First-principles data

## Sr2ZnZrSe5 (Cmc21)
r2SCAN+rVV10 results
nearest neighbours (Zn–Se): 2.36 Å
nearest neighbours (Zr–Se): 2.63 Å
nearest neighbours (Sr–Se): 3.04 Å

## intermetallic Mg₄Zn₂In₅ (P2/m)
DFT-r2SCAN results
nearest neighbours (Zn–Zn): 2.56 Å
nearest neighbours (Zn–In): 2.85 Å
nearest neighbours (Mg–Zn): 2.86 Å
nearest neighbours (Mg–In): 3.08 Å

## intermetallic ScPd₃Au₃ (R3̄)
DFT-r2SCAN results
nearest neighbours (Sc–Pd): 2.75 Å
nearest neighbours (Pd–Au): 2.81 Å

## titanium tin telluride TiSnTe₃ (Pnma)
r2SCAN+rVV10 results
nearest neighbours (Ti–Te): 2.74 Å
nearest neighbours (Sn–Te): 2.90 Å

## Y2ScIn9 (P4/mmm)
DFT-r2SCAN results
nearest neighbours (In–In): 3.17 Å
nearest neighbours (Sc–In): 3.17 Å
nearest neighbours (Y–In): 3.24 Å

## Pt3Cu8 (C2/m)
DFT-r2SCAN results
nearest neighbours (Pt–Cu): 2.58 Å
nearest neighbours (Cu–Cu): 2.59 Å

## intermetallic Ti₈Bi (I4/mmm)
DFT-r2SCAN results
nearest neighbours (Ti–Ti): 2.73 Å
nearest neighbours (Ti–Bi): 2.98 Å

## KZn₄P₃O₁₂ (Pccn)
DFT-r2SCAN results
nearest neighbours (P–O): 1.52 Å
nearest neighbours (Zn–O): 1.89 Å
nearest neighbours (K–O): 2.78 Å

## Ca8In2Bi (C2/m)
DFT-r2SCAN results
nearest neighbours (Ca–In): 3.20 Å
nearest neighbours (Ca–Bi): 3.30 Å

## barium actinium platinum oxide BaAc₂PtO₅ (P4/mbm)
DFT-r2SCAN results
nearest neighbours (Pt–O): 2.02 Å
nearest neighbours (Ac–O): 2.42 Å
nearest neighbours (Ba–O): 2.99 Å

## RhPt2Zn (P4/mmm)
DFT-r2SCAN results
nearest neighbours (Pt–Pt): 2.71 Å
nearest neighbours (Rh–Zn): 2.71 Å

## intermetallic Ba₃Au₂Al₄ (C2/m)
DFT-r2SCAN results
nearest neighbours (Au–Al): 2.56 Å
nearest neighbours (Ba–Au): 3.49 Å
nearest neighbours (Ba–Al): 3.53 Å

## Y₂MoO₁₀Se₂ (P1̄)
DFT-r2SCAN results
nearest neighbours (Se–O): 1.69 Å
nearest neighbours (Mo–O): 1.75 Å
nearest neighbours (Y–O): 2.32 Å

## AlSe (aluminum monoselenide) (C2/m)
r2SCAN+rVV10 results
nearest neighbours (Al–Se): 2.45 Å

## europium zinc antimonide EuZnSb₂ (P4/nmm)
r2SCAN+rVV10 results
nearest neighbours (Zn–Sb): 2.75 Å
nearest neighbours (Sb–Sb): 3.09 Å
nearest neighbours (Eu–Sb): 3.31 Å

## Ti₅SiB₂ (I4/mcm)
DFT-r2SCAN results
nearest neighbours (B–B): 1.88 Å
nearest neighbours (Ti–B): 2.35 Å
nearest neighbours (Ti–Si): 2.62 Å

## magnesium palladium tin antimonide Mg₂Pd₄SnSb (R3̄m)
DFT-r2SCAN results
nearest neighbours (Mg–Pd): 2.77 Å
nearest neighbours (Pd–Sn): 2.79 Å
nearest neighbours (Pd–Sb): 2.80 Å

## RhZn5 (P-62m)
DFT-r2SCAN results
nearest neighbours (Rh–Zn): 2.64 Å
nearest neighbours (Zn–Zn): 2.65 Å

## ZnAl2S4 (I-42m)
DFT-r2SCAN results
nearest neighbours (Al–S): 2.27 Å
nearest neighbours (Zn–S): 2.33 Å

## Ni2ZnGa (Fm-3m)
DFT-r2SCAN results
nearest neighbours (Ni–Ga): 2.48 Å
nearest neighbours (Ni–Zn): 2.48 Å

## ordered Ba₀.₅Ca₀.₅SO₄ (P3̄m1)
DFT-r2SCAN results
nearest neighbours (S–O): 1.48 Å
nearest neighbours (Ca–O): 2.31 Å
nearest neighbours (Ba–O): 2.85 Å

## intermetallic Sr₃Ni₂In₃ (C2/m)
DFT-r2SCAN results
nearest neighbours (Ni–Ni): 2.51 Å
nearest neighbours (Ni–In): 2.57 Å
nearest neighbours (Sr–Ni): 2.89 Å
nearest neighbours (Sr–In): 3.42 Å

## Ce₄PAt₅ (C2/m)
r2SCAN+rVV10 results
nearest neighbours (Ce–P): 2.80 Å
nearest neighbours (Ce–At): 3.30 Å

## intermetallic MgPdAl (Pnma)
DFT-r2SCAN results
nearest neighbours (Pd–Al): 2.49 Å
nearest neighbours (Mg–Pd): 2.78 Å

## Rb3YU2S6 (C2/m)
r2SCAN+rVV10 results
nearest neighbours (Y–S): 2.78 Å
nearest neighbours (U–S): 2.83 Å
nearest neighbours (Rb–S): 3.30 Å

## intermetallic CaY₂Rh₂ (P4/mbm)
DFT-r2SCAN results
nearest neighbours (Y–Rh): 2.93 Å
nearest neighbours (Ca–Rh): 3.05 Å

## intermetallic Pt₂TiGa (Pmmn)
DFT-r2SCAN results
nearest neighbours (Pt–Ga): 2.71 Å
nearest neighbours (Pt–Ti): 2.71 Å

## CaLa4Y15 (P4/mmm)
DFT-r2SCAN results
nearest neighbours (Y–Y): 3.62 Å
nearest neighbours (La–Y): 3.65 Å
nearest neighbours (Ca–Y): 3.66 Å

## intermetallic CaPd₂Al₁₀ (Cmcm)
DFT-r2SCAN results
nearest neighbours (Pd–Al): 2.59 Å
nearest neighbours (Al–Al): 2.62 Å
nearest neighbours (Ca–Al): 3.21 Å

## Cu₃Zn₃As₄O₁₆ (P2₁/c)
DFT-r2SCAN results
nearest neighbours (As–O): 1.65 Å
nearest neighbours (Zn–O): 1.90 Å
nearest neighbours (Cu–O): 1.91 Å

## intermetallic Sr₈Ga₇ (P2₁3)
DFT-r2SCAN results
nearest neighbours (Ga–Ga): 2.62 Å
nearest neighbours (Sr–Ga): 3.24 Å

## rubidium barium neptunium oxide Rb₃Ba₂NpO₆ (C2/m)
DFT-r2SCAN results
nearest neighbours (Np–O): 2.17 Å
nearest neighbours (Ba–O): 2.69 Å
nearest neighbours (Rb–O): 2.85 Å